Calculated properties

DFT-HSE06 run on F at an O vacancy near the interface of HfO2/SiO2 on Si(001) (structural model 2), 0.0 Å into the Si from interface 1, the upper (001) face of Si against SiO2 (remark: one site in one model; a metastable level; this method missed its lab check) finished: +1/0 trap level above the silicon valence band edge = 1.03 eV, 0/-1 trap level above the silicon valence band edge = 0.61 eV
HSE06-D3(BJ)//r²SCAN+rVV10 run on (-111) HfF4, reaction Hf* + F* + SiH4(g) → HfH* + SiH3F(g) at a top Hf atom (originally bonded to 6 F), 1.78 nm² cell (remark: not checked against measurements) finished: reaction energy of the ligand uptake step = 0.84 eV
r²SCAN+rVV10 run on Si(111)(2×2) + 10.4 Br/nm², adsorbed on the bare adatom–rest-atom surface, 1.53 nm² cell (remark: a rebuilt layer, which a real surface needn't reach; from a provisional projection) finished: mean Br-Si ICOHP for added bromine bonded to 1 Si = -6.31 eV, mean BO(Br–Si) by ICOBI, added Br bonded to 1 Si = 0.92
r²SCAN+rVV10 run on Be-doped layered hexagonal ZnO (8.33% of cation sites, layers held flat), clamped to the wurtzite phase's (0001) plane at -2% biaxial strain, one quasi-random Zn44Be4O48 cell finished: ECN of Zn = 3.4, average bond distance of Zn to its bonded neighbors = 1.889 Å, ECN of Be = 3.0, average bond distance of Be to its bonded neighbors = 1.521 Å, ECN of O = 2.9, average bond distance of O to its bonded neighbors = 1.809 Å
HISS run on hexagonal La2O3 [P-3m1], F on O's site, on the O site with 6 La neighbours at a mean 2.73 Å, net spin 1 μB at charge 0 and 0 μB at charge -1, in a metastable form at charge -1 (remark: from an extrapolated curve; such values missed their lab check) finished: ΔE_rel at q = -1, initial geometry q = 0 = 0.60 eV, HR factor, q = -1, starting at the q = 0 geometry = 17
LDA on r²SCAN+rVV10 geometries run on isolated TiO2(101) slab of 6 cation layers cleaved from bulk anatase (I41/amd), 2×1 cell, bare, doped with 1 Be for Ti and 1 O vacancy per 39 Å² cell, dopants in the second cation layer (remark: the same calculation in r2SCAN+rVV10 missed its lab check) finished: segregation energy of Be from the film's middle, negative if favorable = -0.204 eV per Be
DFT-r2SCAN run on amorphous mixed oxide of indium, gallium and zinc in the atomic proportions 1:3:2, Ga atom (bonded to 5 O; 2.88 Å from the defect) at interstitial H (charge +1; as a hydroxyl; nearest metals Zn at 2.3 Å, Ga at 2.3 Å, Zn at 2.8 Å, Ga at 2.9 Å and Ga at 3.0 Å) (remark: not checked against measurements; a learned potential made the glass; includes a lasting rearrangement of the glass; without the cell's charged background, about 0.2 eV higher per unit of positive charge; with the core hole its sign may differ) finished: initial-state ΔBE(Ga 1s) vs. the Ga mean in the defect-free film = -0.34 eV, initial-state ΔBE(Ga 1s) vs. the same atom without the defect = 0.15 eV
DD-RSH-CAM run on ordered Mg0.25Zn0.75Se [P-43m], substitutional Er on the Mg site (ErMg), an ordered alloy (remark: this method missed its lab check) finished: highest stable defect charge state = 1 e, lowest stable net charge = 0.00 e
DFT-r2SCAN run on In impurity at the Mo(110)/bcc-Ta(110) coincidence-site-lattice interface, substituting on the most open Mo site, one solute atom per 0.63 nm², matched at 9:8 surface cells, rotated by 19.5°, Ta strained by 1.1% and 1.1% (remark: not checked against measurements; an idealized interface, with no sites tried inside the Ta; an atom of the conductor has entered the other material) finished: energy of the segregated solute minus that of the solute on a substitutional site in bulk Mo = 0.13 eV
DFT-PBEsol run on H-passivated Ge(100)-2×1 surface made up of H–Ge–Ge–H dimers, band of the antisymmetric C-H stretch of CH3 bonded to N (one mode per cell) at the reacting site after the step Ge-H* + Hf(NEtMe)4 → Ge-NEtMe* + HfH(NEtMe)3, 1.3 nm² cell (remark: the product may have lower forms) finished: harmonic vibrational frequency = 3003 1/cm
DFT-r2SCAN run on planar-constrained hexagonal h-Al0.67Sc0.33N with 8.33% of the cations replaced by Ca and 8.33% by Ti, stress-free, one quasi-random Al24Sc16Ti4Ca4N48 cell (remark: not checked against measurements) finished: cell length a = 3.507 Å, lattice constant c = 4.364 Å
rev-vdW-DF2 run on Zr_Mo in MoSi2(10-11) (hexagonal, Si termination, site depth 1.7 Å) (remark: this method missed its lab check on pure metals) finished: formation energy of substitutional Zr on the Mo site (referenced to the elemental solids) = -0.64 eV, ΔE_seg (this site minus the equivalent site at 4.6 Å depth) = -0.74 eV